| Compound | Space group | Theory | Remark | Result |
|---|---|---|---|---|
| Sr2PdRhN2 | Pmmm | DFT-r2SCAN | - | electric field gradient Vzz at Sr -4.19 ×10²¹ V/m²; quadrupole asymmetry parameter for strontium 0.42; Sr quadrupolar coupling constant CQ (absolute value) 30.9 MHz; highest NQR transition frequency for Sr 5.08 MHz; electric field gradient Vzz at Rh -15.3 ×10²¹ V/m²; quadrupole asymmetry parameter for rhodium 0.16 |
| La4Zn3Si | P4/mmm | DFT-r2SCAN | - | stiffness matrix element C11 69.0 GPa; stiffness matrix element C12 42.7 GPa; stiffness matrix element C13 42.3 GPa; stiffness matrix element C33 59.5 GPa; stiffness matrix element C44 23.7 GPa; stiffness matrix element C66 25.7 GPa |
| La7GaBi2N2 | I4/mmm | r2SCAN+rVV10 | - | dip position in the reflection spectrum 570 nm; reflectivity at the dip 33 % |
| AcReH9 | P63/mmc | DFT-r2SCAN | - | nearest-neighbour Re–H distance 1.72 Å; nearest-neighbour Ac–H distance 2.56 Å |
| MnAl | Pmma | DFT-r2SCAN | metallic, and in good metals electrons carry most of the heat | B/G ratio 1.14; longitudinal acoustic velocity 6.45 km/s; vt 4.10 km/s; vm 4.51 km/s; Debye characteristic temperature 558 K; minimum lattice thermal conductivity 1.4 W/mK |
| Sr2CuO2(CO3) | I-42m | DFT-HSE06 | - | calculated bandgap energy 2.63 eV |
| C4H4N2 | Pna21 | DFT-HSE06 | - | calculated bandgap energy 4.77 eV |
| Sr8Pt2Au | C2/m | DFT-r2SCAN | - | DOS(EF) (with SOC) 0.64 per eV per atom |
| Cs6SBr4 | R-3c | r2SCAN+rVV10 | - | S quadrupolar coupling constant CQ (absolute value) 0.194 MHz; highest NQR transition frequency for S 0.097 MHz |
| Pd2AgAu3 | P4/mmm | DFT-r2SCAN | - | lightness (L*) 81; a* (CIELAB colour) 2; yellowness (b*) 5; C*ab 5 |
| La2RhAu3Al4 | P-4m2 | DFT-r2SCAN | - | dip position in the reflection spectrum 570 nm; reflectivity at the dip 50 % |
| CaAl9ZrO15(BO3) | P63/m | DFT-r2SCAN | - | electron band mass 1.10 m₀ |